With DFT (r2SCAN), we obtain for a (010) slab of orthorhombic Ta<sub>6</sub>W<sub>5</sub>Mo (Immm) (13.6 Å slab) a surface energy of 3.08 J/m2.

With DFT (PBEsol), we obtain for a (110) slab of tetragonal RuNbO<sub>4</sub> (I4<sub>1</sub>md) (7.2 Å slab) (remark: doubtful) a surface energy of 1.42 J/m2.

With HSEsol, we obtain for the (100) surface of InAl5As6 (C2) (6.1 Å film) (remark: doubtful: it includes the strain energy of another functional's geometry) a surface energy of 0.92 J/m2.

With DFT (PBEsol), we obtain for a (110) slab of tetragonal TaZn<sub>8</sub> (I4/mmm) (11.6 Å slab) a surface energy of 1.11 J/m2.

With BEEF-vdW, we obtain for a (100) slab of orthorhombic In<sub>3</sub>Ga<sub>2</sub>AsSb<sub>4</sub> (Imm2) (6.7 Å slab) (remark: doubtful: it includes the strain energy of another functional's geometry) a surface energy of 0.45 J/m2.

Calculations on a (001) slab of tetragonal Nb<sub>5</sub>Se<sub>4</sub> (I4/m) (5.1 Å slab) with MS0 (remark: doubtful: it includes the strain energy of another functional's geometry) yield a surface energy of 1.31 J/m2.

Calculations on a (001) slab of orthorhombic TiNiP (Pnma) (10.3 Å slab) with hybrid DFT (HSE06) (remark: doubtful: it includes the strain energy of another functional's geometry) yield a surface energy of 2.48 J/m2.

With optB88-vdW, we obtain for a (10-10) slab of trigonal ZrNb<sub>2</sub>CN<sub>2</sub> (P-3m1) (10.9 Å slab) (remark: doubtful: it includes the strain energy of another functional's geometry) a surface energy of 2.61 J/m2.